r2SCAN ΔSCF on r2SCAN+rVV10 geometries predicts that a P atom (in ClP; bonded to Cl, and to 2 O of the surface) of reacted PCl3 (split into ClP (on O) and 2 × Cl (on Zr)) on hydroxylated monoclinic ZrO2(-111), with 4.5 bridging OH per nm² (coverage 0.75 per nm²) (remark: its lab check passed, but had no case like this; other products may be lower) has a P 2p3/2 core-level binding energy (CLBE, from the surface's pre-adsorption vacuum level, aligned to one measured peak) of 137.46 eV. PBEsol ΔSCF on HSE06 geometries predicts that an added P atom (bonded to 2 O at 1.61 to 1.62 Å and 1 Si at 2.34 Å; 1.5 Å into the amorphous SiO2 from the interface) at a Si dangling bond (backed by two O and one Si) with P in place of the Si (charge 0; 1.5 Å into the amorphous SiO2 from the interface) in a stack of SiO2 on Si0.75Ge0.25(110) strained to Si (remark: atoms' shifts narrowly missed their lab check; one small model of the interface) has a P 2p3/2 BE referenced to the Si₀.₇₅Ge₀.₂₅ VBM (calibrated to a single experimental peak) of 131.39 eV. PBEsol ΔSCF on r2SCAN+rVV10 geometries gives a surface P atom (bonded to 3 In, and to Mo of the adsorbate; 0.3 Å below the adsorbate-free surface's top heavy atom) beside intact adsorbed MoF6 on bare InP(110) (coverage 0.68 per nm²) (remark: its lab check passed, but had no case like this) a P 2p3/2 core-level binding energy (CLBE, from the surface's pre-adsorption vacuum level, aligned to one measured peak) of 133.82 eV and a binding energy offset of the phosphorus 2p3/2 photoemission peak from the substrate's own peak of 0.31 eV. PBEsol ΔSCF on r2SCAN+rVV10 geometries gives a P atom (in C4H12N2P; bonded to 2 N, and to O of the surface) of the adsorbed product of the step O-H* + P(NMe2)3 → O-P(NMe2)2* + HNMe2 on silanol-terminated SiO₂ (α-cristobalite, (101) face) with 4.9 single ≡Si–OH sites per nm² (adsorption density 0.61 nm⁻²) (remark: its lab check passed, but had no case like this; the product may have lower forms) a P 2p3/2 core-level binding energy (CLBE, from the surface's pre-adsorption vacuum level, aligned to one measured peak) of 137.69 eV.